First-principles data

formula; case; method; remark; result
I4/m Nb5Te4(100)/C2/m arsenic telluride (001) interface; -; r2SCAN+rVV10 with HSE06 band edges; this method failed a lab check: a barrier's change between two metals on one substrate; "Schottky barrier Φn 0.31 eV; Schottky barrier Φp 0.36 eV"
P6/mmm TaB2(10-11) on I41/amd TbPO4(100); -; r2SCAN+rVV10 with HSE06 band edges; "this method failed a lab check: a barrier's change between two metals on one substrate; 4f levels left out"; "Schottky barrier Φn 3.43 eV; Schottky barrier Φp 4.48 eV"
crystalline Rh3Ti/a-Al2O3, interfacial oxygen 4.5 nm⁻²; -; r²SCAN; a learned potential made the glass; "Φm of the separated electrode 5.177 eV; work of separation W_sep without relaxation 2.932 J/m^2"
a-Ti0.9Dy0.1O1.95/gallium nitride gate stack; -; dielectric-dependent PBE0; "a learned potential made the glass; 4f levels left out"; calculated energy gap of the insulator 4.556 eV
Fm-3m calcium fluoride (110)/Fm-3m palladium(110) interface; -; r2SCAN+rVV10; this method missed its lab check; "bulk static εr of the film material along the surface normal 7.05; electronic contribution to the film material's bulk dielectric constant along the normal 2.20"
Pnma germanium monosulfide (100)/I-42d silver aluminum selenide (110) interface; -; r2SCAN+rVV10; -; "work of separation W_sep 0.29 J/m^2; smallest cross-interface atomic separation 2.66 Å; interface dipole potential -0.34 eV"
amorphous Sc0.6Al0.4O1.5 on AlGaAs2; -; dielectric-dependent PBE0; "a learned potential made the glass; this method failed its lab check"; calculated energy gap of the insulator 6.452 eV
Zr dopant on the interfacial Mo site of the MoSi2(001)/Si(110) contact; 1.59×10¹⁴ atoms/cm²; HSE06; "the contact is strongly strained; an idealized interface; the same calculation in r2SCAN failed its lab check"; "ΔE (substituting for Mo in MoSi2 atomic layer 2, relative to the main interface site) 0.00 eV; relative energy (Mo site in bulk-like MoSi2 vs. main interface site) 2.04 eV"
P4mm lead titanate (100) on top of I4/mmm krypton difluoride (101); -; r2SCAN+rVV10 with HSE06 band edges; -; "barrier height for holes going from PbTiO3 to KrF2 1.30 eV; barrier height for electrons going from KrF2 to PbTiO3 -0.49 eV"
crystalline Hf3TiC4/a-ZrO2, interfacial oxygen 7 nm⁻²; -; r²SCAN; "a learned potential made the glass; this method failed its lab check"; eWF 3.542 eV
a-Al0.7Ba0.3O1.35/4H-SiC gate stack; -; dielectric-dependent PBE0; a learned potential made the glass; calculated energy gap of the insulator 6.639 eV
crystalline Zr3AlN4/a-Al2O3, interfacial oxygen 7 nm⁻²; -; r²SCAN; a learned potential made the glass; Φm of the separated electrode 4.990 eV
indium(101)/yttrium orthoaluminate (100); -; r2SCAN+rVV10; -; vertical distance across the interface 2.39 Å
I-42d silver indium sulfide (110) on top of F-43m zinc selenide (110); -; r2SCAN+rVV10 with HSE06 band edges; not checked against measurements; "barrier height for holes going from AgInS2 to ZnSe -0.07 eV; barrier height for electrons going from ZnSe to AgInS2 -0.96 eV"
film of scandium on AlGaAs2(001); -; r2SCAN with HSE06 band edges; "this method failed a lab check: a barrier's change between two contacts on one III–V crystal; this method failed a lab check: a barrier's change between two nitrides or other such compounds on Si or Ge"; "Schottky barrier Φn 0.49 eV; Schottky barrier Φp 1.25 eV"
a-Lu0.7Hf0.3O1.65/silicon gate stack; -; r2SCAN with hybrid band edges; "a learned potential made the glass; this method failed its lab check"; "electron injection barrier 1.542 eV; hole injection barrier 3.132 eV"